According to r2SCAN+rVV10, Mg2YLu3 (C2) (remark: doubtful: it includes the strain energy of another functional's geometry) has a ΔE_mix vs. R32 MgY₂ and R32 MgLu₂ of 6.631 meV atom⁻¹.